- BeZn4S5 [I-4m2]: r²SCAN+D3(BJ) (remark: doubtful: it includes the strain energy of another functional's geometry) formation energy -1.06 eV per atom
- RhCaGeSi2 [I4mm]: LDA DOS within ~0.2 eV of EF 0.381 states/eV per atom
- ordered Rb0.5K2.5P [P3m1]: r²SCAN formation energy -0.34 eV per atom
- CdSnSeTe [P63mc]: MS1 calculated smallest direct gap 0.559 eV
- Zn3HgMg2Te6 [P3m1]: GGA-PBEsol mean atomic volume 30.7 Å3/atom
- Ba2Sc2O5 [C2/m]: r²SCAN mean atomic volume 16.5 Å3/atom
- Cu7Co [Fm-3m], on the lattice of Rh7Co: r²SCAN average nearest-neighbor distance 2.673 Å, avg. NN distance at the Cu site (12 neighbors) 2.673 Å
- SrBaS2O8 [R-3], at 10 GPa: PET-MAD-S 1.6+D3(BJ) (machine-learned potential) min. optical phonon freq. at Γ (imag. as negative) -61.62 1/cm
- PbNa2GeSe4 [Cm], +2.25% biaxial strain parallel to (010): SevenNet-l3i5 (machine-learned potential) min. optical phonon freq. at Γ (imag. as negative) 36.09 1/cm
- HfO2 (hafnium oxide) [P42/nmc], +1% [110] uniaxial strain: GGA-PBEsol total energy per atom referenced to zero strain 1.514 meV/atom, uniaxial normal stress (compression negative) 4.425 GPa
- Al3Ga2In2P7 [R3m]: GGA-PBEsol formation energy -0.40 eV per atom
- PtHf3S7Te [R3m]: MACE-MPA-0 (machine-learned potential) formation energy -1.08 eV per atom
- MgPt2Zn [P4/mmm]: GGA-PBEsol (remark: without LO-TO splitting) maximum zone-center phonon frequency (no LO-TO splitting) 303 1/cm
- In2MnSc3 [P4/mmm]: PBEsol+DMFT maximum PM-phase persistent d-shell moment 1.417 μB, maximum equal-time d-shell moment 2.339 μB, quasiparticle mass enhancement factor m*/mb 1.776
- Zn2Cd4Se2Te3S [P1], +2% biaxial strain parallel to (100): HSE06 calculated smallest direct gap 1.592 eV, total energy per atom referenced to zero strain 6.455 meV/atom, half-trace of the in-plane stress tensor (compression negative) 1.726 GPa
- Lu3Sb2S [P-3m1]: r²SCAN+SOC formation energy -1.47 eV per atom